First-principles data

Cu5Pd7, (100)-cut slab, about 7 Å thick ({10-10} on the underlying hexagonal axes), with Ni for the outermost Cu / GGA-PBEsol / average nearest-neighbor distance ⟨d_NN⟩: 2.536 Å / thickness d from the bottommost to the topmost atom: 5.508 Å / d_NN between a substituted site and the rest of the film: 2.441 Å
triclinic GeBiTe3 (P-1, no. 2), neutral V_Te (6-fold site), 30-atom cell, from the pure elements / rVV10 / formation enthalpy: 0.65 eV
trigonal WSc6Sb2 (P31m, no. 157) / HSE / theoretical occupied-unoccupied gap: 0.000 eV
monoclinic GeCu2O4 (C2/c, no. 15), Sn_Ge, 1 in 4 / HSE (remark: doubtful: it includes the strain energy of another functional's geometry) / substitution energy E_sub: 0.89 eV
monoclinic TiZnLa2O6 (P21/c, no. 14), (010)-oriented surface, 11.2 Å film / GGA-PBEsol / E_vac − E_CBM: 2.86 eV
rhombohedral ordered In0.6Al0.4N (R-3m, no. 166), neutral V_N (site 3 of 3), 40-atom cell / HSE / theoretical largest eigenvalue gap in the neighborhood of the Fermi level: 1.572 eV / theoretical occupied-unoccupied gap: 0.000 eV [experiment: In0.6Al0.4N (alloy, P63mc): optical gap 2.3 eV (film, 298 K, apparent gap, high residual carrier concentration, optical transmittance)]
monoclinic Mo3CrB4 (Cm, no. 8) / r²SCAN / mass per unit volume: 8.059 g/cm3 / average nearest-neighbor distance ⟨d_NN⟩: 2.046 Å / a: 6.200 Å / lattice constant b: 6.089 Å / unit-cell parameter c: 4.461 Å / conventional unit-cell parameter β: 110.4 deg
orthorhombic Sr2GeO4 (Ama2, no. 40), Y_Sr (15-fold site), 1 in 8 / r²SCAN / theoretical largest eigenvalue gap in the neighborhood of the Fermi level: 2.247 eV / theoretical occupied-unoccupied gap: 0.913 eV
CsCl-type RhSm / PET-OMat-S (machine-learned potential) / ΔE_f: -0.70 eV per atom
triclinic SnGe6 (P-1, no. 2), Al_Sn, 1 in 4 / SG4 (remark: doubtful: it includes the strain energy of another functional's geometry) / substitution energy E_sub: 0.20 eV
monoclinic PbSnTi4Ta2 (C2, no. 5) / r²SCAN / average volume per atom: 18.4 Å3/atom
monoclinic CdC4N2H4Cl2 (C2/m, no. 12), (100)-oriented surface, 17.3 Å film / LDA / IP: 6.57 eV
MgCd3HgO5 (Cm) / MACE-MPA-0 (machine-learned potential) / bulk modulus: 116 GPa
YZn2Ga, (10-10) film, about 7 Å thick (on the ordered crystal's own axes), with Gd for the outermost Y / GGA-PBEsol / electron work function: 3.09 eV
tetragonal ordered Si1.5Ge0.5C (P-4m2, no. 115) / vdW-DF2 / N(E) within ~0.4 eV of E_F: 0.150 states/eV per atom
orthorhombic ZnCu2Au (Pmm2, no. 25) / r²SCAN / theoretical electronic band gap: 0.00 eV
tetragonal AgAu2Mn (I-4m2, no. 119), (100)-oriented surface, 6.0 Å film / r²SCAN / N(E) within ~0.2 eV of E_F: 0.435 states/eV per atom / maximum local spin moment: 4.560 Bohr magnetons
orthorhombic Ni5Co (Cmmm, no. 65) / r²SCAN / net magnetization: 0.93 μB per atom
monoclinic PtPdCs4Te4 (C2/m, no. 12) / GGA-PBEsol / theoretical electronic band gap: 0.66 eV
monoclinic Al8NbHf3 (Cm, no. 8), Ga_Al (site 2 of 4), 1 in 24 / optB88-vdW (remark: doubtful: it includes the strain energy of another functional's geometry) / substitution energy E_sub: 0.12 eV
cubic BiCu4Ag (F-43m, no. 216), Pt_Ag, 1 in 4 / HSE (remark: doubtful) / N(E) within ~0.4 eV of E_F: 0.216 states/eV per atom
rhombohedral BiYLaTe (R3m, no. 160), (11-20)-oriented surface, 6.7 Å film / HSE / theoretical electronic band gap: 0.00 eV
wurtzite ZnTe, Fe_Zn, 5.56% Fe / r²SCAN / a: 4.313 Å / unit-cell parameter c: 7.101 Å / average distance from the dopant site to its 4 nearest neighbors: 2.639 Å / ΔV_atom/V_atom: 0.037 %
cubic CoLaSrH6 (F-43m, no. 216), (110)-oriented surface, 10.3 Å film / GGA-PBEsol / N(E) within ~0.2 eV of E_F: 0.350 states/eV per atom / spin polarisation in the vicinity of the Fermi level: 24.72 % / maximum local spin moment: 0.579 Bohr magnetons
orthorhombic HgAg2GeS2Se2 (Fmm2, no. 42), Cl_Se, 1 in 8 / r2SCAN+SOC (remark: doubtful: it includes the strain energy of another functional's geometry) / substitution energy E_sub: -0.01 eV
monoclinic GaCaLiN2 (P21/c, no. 14), (010)-oriented surface, 10.3 Å film / r²SCAN / theoretical direct gap E_g,dir: 2.129 eV
Sc4Ru3Pd (P4/mmm), neutral Ru vacancy (site 3 of 3), 32-atom cell / GGA-PBEsol / N(E) within ~0.4 eV of E_F: 0.527 states/eV per atom
trigonal Ga2AuPt (P-3m1, no. 164) / HSE / ΔE_f: -0.50 eV per atom
Co2PtCu2 (Immm), (110) surface, 6.3 Å film / optPBE-vdW / electron work function: 5.23 eV
hexagonal Ga2Zn3Sr (P6/mmm, no. 191), neutral V_Sr, 36-atom cell, from the pure elements / r2SCAN+SOC (remark: doubtful: it includes the strain energy of another functional's geometry) / formation enthalpy: 2.18 eV
hexagonal BiMn2Te (P-6m2, no. 187), neutral H_i, 32-atom cell / GGA-PBEsol / maximum atomic displacement in the host lattice: 0.200 Å
trigonal Ni2CoV2Si4 (P3m1, no. 156), neutral v_Si (next to 1 Co, 3 Ni and 6 Si), 36-atom cell / r²SCAN (remark: doubtful: the cells may be in different spin or electronic states, so their differences needn't come from the stated change) / spin polarisation in the vicinity of the Fermi level: 15.76 % / total spin magnetic moment of the cell: 6.645 Bohr magnetons / maximum local spin moment: 1.075 Bohr magnetons